Simulation summary

At the r²SCAN level, an O atom (bonded to 2 In and 1 Ga; 3.05 Å from the defect) at an O vacancy holding one H (charge +1; as H on metal; the missing O was bonded to 1 In, 1 Ga and 1 Zn; nearest metals Ga at 1.7 Å, Zn at 2.1 Å, In at 2.1 Å, In at 3.6 Å and In at 3.8 Å) in amorphous In-Ga-Zn oxide (In:Ga:Zn = 2:1:1) (remark: such values missed their lab check; a learned potential made the glass) shows a quadrupole coupling C_Q of ¹⁷O of 5.38 MHz and a field-gradient asymmetry η of 0.31. According to r²SCAN, a Zn atom (bonded to 3 O and 1 H; to 4 O without the defect; 1.77 Å from the defect) at an O vacancy holding two H (charge 0; as two H on metals; the missing O was bonded to 2 Ga and 1 Zn; nearest metals Ga at 1.7 Å, Zn at 1.9 Å, Ga at 2.9 Å, Zn at 3.4 Å and Zn at 3.6 Å) in amorphous Ga-Zn oxide (Ga:Zn = 1:5) (remark: such values missed their lab check; a learned potential made the glass; includes a lasting rearrangement of the glass) has a quadrupole coupling C_Q of ⁶⁷Zn of 24.6 MHz and a field-gradient asymmetry η of 0.86. At the r²SCAN level, Hf on Si's site next to a vacancy of O in α-quartz SiO2 (P3221) (net spin 0 μB at charge 0 and 1 μB at charge -1) (remark: the same atoms are lower as another defect; such values missed their lab check) shows a relaxation energy (charge 0, from the geometry of charge -1) of 1.03 eV, a Huang Rhys factor (charge 0, from the geometry of charge -1) of 24, an effective phonon energy (charge 0, along the 0/-1 configuration coordinate) of 32 meV, a relaxation energy (charge -1, from the geometry of charge 0) of 0.97 eV, a Huang Rhys factor (charge -1, from the geometry of charge 0) of 22 and an effective phonon energy (charge -1, along the 0/-1 configuration coordinate) of 33 meV. According to optB88-vdW//r²SCAN+rVV10, the reaction Ru(tmm)(CO)3 → Ru(tmm)(CO)2* + CO (Ru(tmm)(CO)3 = tricarbonyl(trimethylenemethane)ruthenium) on amorphous HfO2 with 6.7 OH per nm² (1.19 nm² cell) (remark: not checked against measurements; one patch of a glass that a learned potential made) has a reaction energy (from the separated reactants to the adsorbed products) of 0.23 eV, a reaction energy (from the separated reactants to the separated products) of 0.62 eV and a desorption energy of the gaseous product of 0.39 eV. According to ωB97M-V//ωB97X-D3(BJ), gaseous HI (name: hydrogen iodide) has a I 5p share of the orbital emptied by vertical ionization of 100 % and a root-mean-square radius of the orbital emptied by vertical ionization of 1.4 Å. According to harmonic transition-state theory on optB88-vdW//rev-vdW-DF2, the CNC(CH3)NCO* fragmentation step giving CH3C(N)NC* + CO* on an Ir(111) slab (remark: the same calculation in rev-vdW-DF2 missed its lab check on barriers) has a log10 of the forward rate constant in s⁻¹ (200 °C) of 7.6, a log10 of the forward rate constant in s⁻¹ (300 °C) of 8.8, a log10 of the forward rate constant in s⁻¹ (400 °C) of 9.6 and a log10 of the backward rate constant in s⁻¹ (300 °C, per site at unit coverages) of 4.5. At the PBE0-D3(BJ)//ωB97X-D3(BJ) level, the gas-phase dissociative ionization e⁻ + SnH2(vinyl) → SnH2⁺ (as loosely held pieces) + C2H3 + 2 e⁻ (remark: not checked against measurements) shows a thermochemical threshold energy at 0 K of 9.84 eV. According to r²SCAN, interstitial P in diamond cubic Si (Fd-3m) (remark: may be far off, from a poor partition) has a Bader charge of the P atom (defect charge +1) of -1.04 e, a Bader charge of the P atom (defect charge 0) of -1.24 e and a Bader charge of the P atom (defect charge -1) of -1.46 e. According to r²SCAN ΔSCF on r²SCAN+rVV10 geometries, a surface Al atom (bonded to 6 Al, and to Cl of the adsorbate; 0.3 Å above the adsorbate-free surface's top heavy atom) beside the adsorbed product of the step MoO2Cl2 → MoO2Cl* + Cl* on bare Al(111) surface (adsorbed at an areal density of 0.91/nm²) (remark: its lab check passed, but had no case like this; not fully relaxed in its magnetic state; the product may have lower forms) has a core-level Al 2p3/2 binding energy (from the Fermi level, calibrated to one measured line) of 73.07 eV, a core-level Al 2p3/2 binding-energy shift (relative to the substrate's own line) of 0.42 eV, an initial-state part of the Al 2p3/2 shift (relative to the substrate's own line) of 0.36 eV and a final-state (screening) part of the Al 2p3/2 shift (relative to the substrate's own line) of 0.06 eV. According to r²SCAN, Si (Fd-3m) with B on 0.463% of the Si sites (2.3×10²⁰ cm⁻³) (periodic array of neutral dopants, at the undoped r2SCAN lattice) has a mean linear lattice strain if the cell were freed of -0.139 % and a linear lattice strain per dopant density of -6.04 Å³. At the r²SCAN level, an O vacancy near the interface of Al2O3 on Si(001) (1.4 Å into the amorphous Al2O3 from interface 1, the upper (001) face of Si against Al2O3, total charge +1, reaction: H in the O vacancy → the vacancy + H on a nearby anion) (remark: one path at one site in one model; only H's modes are counted; not checked against measurements) shows a zero-point correction to the forward barrier (with hydrogen) of 0.065 eV, a zero-point correction to the forward barrier (with deuterium) of 0.046 eV, a zero-point correction to the reverse barrier (with hydrogen) of -0.033 eV, a zero-point correction to the reverse barrier (with deuterium) of -0.023 eV, a zero-point correction to the reaction energy (with hydrogen) of 0.098 eV and a zero-point correction to the reaction energy (with deuterium) of 0.069 eV. According to RPBE//rev-vdW-DF2, CNH surface species on a CoSi2(111) slab with silicon termination (remark: the same calculation in rev-vdW-DF2 missed its lab check) has a formation energy (against CH4(g), NH3(g) and H2(g)) of 2.58 eV. According to ωB97M-V with measured sublimation enthalpies and rev-vdW-DF2's formation energy of the solid, the reaction ScCp2Cl(g) + 4 Al(CH3)3(g) → Al3Sc(s) + AlCl(g) + 22/5 CpH(g) + 49/5 H2(g) (remark: this method missed its lab check) has a reaction enthalpy at 298 K of 9.37 eV. At the PBEsol ΔSCF on r²SCAN+rVV10 geometries level, a C atom (in C4H10AlO; bonded to 3 H and C; one of 2 alike) of reacted AlMe2(OiPr) (split into C4H10AlO (on Ru) and CH3 (on Ru)) on bare Ru(0001) surface (adsorbed at an areal density of 0.99/nm²) (remark: not checked against measurements; other products may be lower; a charge-transfer final state, so the main line may lie higher) shows a core-level C 1s binding-energy shift (relative to C bonded to 3 H and C in gaseous AlMe2(OiPr), after adding the adsorbate-free surface's work function) of -0.30 eV. At the optB88-vdW on rev-vdW-DF2 geometries level, an ordered monolayer of the thiol C12H10S (R-SH → RS* + H*, R = biphenyl-4-yl, H* on a surface anion) on ZrO2(-111) (monoclinic, clean surface) (2-molecule cell, 4.51 molecules/nm²) (remark: not checked against measurements; protons moved, so the layer isn't quite the equation's product) shows a reaction energy per molecule (from the uncoated surface and the gas, negative if favourable) of -1.93 eV. According to r²SCAN ΔSCF, an O atom (neighbours In at 2.05 Å (which has 5 O), In at 2.08 Å (6 O), In at 2.12 Å (6 O); 3.73 Å from the defect) at an O vacancy (charge 0; the missing O was bonded to 2 In and 1 Ga; nearest metals Ga at 1.1 Å, In at 2.0 Å, In at 3.0 Å, Zn at 3.2 Å and In at 3.6 Å) in amorphous phase of InGaZnO4 (270 K/ps quench) (remark: not checked against measurements; a learned potential made the glass; includes a lasting rearrangement of the glass) has a core-level O 1s binding-energy shift (relative to its element's mean in the defect-free film) of -0.72 eV. At the B2GP-PLYP-D3(BJ)//ωB97X-D3(BJ) level, the gas-phase dissociative ionization e⁻ + GaMe(CF3) → GaMe + CF3⁺ + 2 e⁻ (remark: not checked against measurements) shows a thermochemical threshold energy at 0 K of 10.48 eV. According to r²SCAN on r²SCAN+rVV10 geometries, a surface Mo atom (bonded to 2 O and 10 Mo, and to C of the adsorbate; 1.1 Å below the adsorbate-free surface's top heavy atom) beside intact adsorbed RuCpEt(CO)2 on Mo(110)-(2×1)-O (θ = 1/2, 3-fold hollow sites) (adsorbed at an areal density of 0.89/nm²) has a Bader charge of Mo (ground state) of 0.68 e and a Bader charge of Mo (with the core hole, counting its charge) of 0.22 e. At the r²SCAN+rVV10//rev-vdW-DF2 level, cyclo[CCCHCHCHCH] on the (111) face of C54 TiSi2, Si-terminated (remark: the same calculation in rev-vdW-DF2 missed its lab check) shows a formation energy (against CH4(g) and H2(g)) of 7.25 eV. At the scalar-relativistic r²SCAN level, an isolated pair of neutral P and Zn atoms (lowest electronic state found, the interaction energy over the bare nuclei's repulsion) (remark: not checked against measurements) shows a screening function (0.2 Å apart) of 0.264, a screening function (0.25 Å apart) of 0.207, a screening function (0.3 Å apart) of 0.162, a screening function (0.35 Å apart) of 0.127, a screening function (0.4 Å apart) of 0.101 and a screening function (0.45 Å apart) of 0.0818. At the ωB97M-V/SMD//B3LYP-D4 level, the aqueous cleavage of the Y-O bond of YCl2(H2O)-OY(OH)2(H2O) (a cluster model of Y2O3) by water (3 further explicit waters, in pure water, hydrolysis) (remark: this method missed its lab check; the metal has fewer neighbors than in many solids, so may react far more easily than its film; the metal may hold too few waters; ωB97M-V's barriers on metals are below measured ones; forms with a further bridge, which can be much lower, were left out) shows a gas-phase electronic part of the Gibbs energy barrier at 25 °C of 28.2 kJ/mol, a continuum solvation part of the Gibbs energy barrier at 25 °C of 17.3 kJ/mol, a zero-point part of the Gibbs energy barrier at 25 °C of -6.9 kJ/mol, a thermal enthalpy part of the Gibbs energy barrier at 25 °C of 1.8 kJ/mol and an entropic (-TΔS) part of the Gibbs energy barrier at 25 °C of -4.5 kJ/mol. At the HSE06-D3(BJ)//r²SCAN+rVV10 level, the reaction Mg(C5H5)2(g) → MgC5H5* + C5H5* (dissociative adsorption; MgC5H5 goes to the As atom and C5H5 to the Al atom) at two bonded surface atoms (bare Al and bare As) on AlAs(110) clean surface (surface supercell of 1.36 nm²) (remark: r2SCAN+rVV10 missed its lab check on barriers; the saddle covers only part of the step) shows an activation barrier (from the adsorbed state) of 0.07 eV and a transition-state energy (relative to the separated reactants) of -1.16 eV. At the r²SCAN-D4//PBE0-D3(BJ) level, the gas-phase reaction InMeCl2 → InMeCl + Cl (remark: not checked against measurements) shows a bond dissociation enthalpy at 298 K of 378.6 kJ/mol. According to B2GP-PLYP-D3(BJ)//ωB97X-D3(BJ), the gas-phase ion-pair formation e⁻ + Mo(NtBu)2H2 → Mo(NtBu)H2⁻ + NtBu⁺ (rearranged) + e⁻ (remark: not checked against measurements; the double hybrid and the other functionals disagree) has a thermochemical threshold energy at 0 K of 10.78 eV.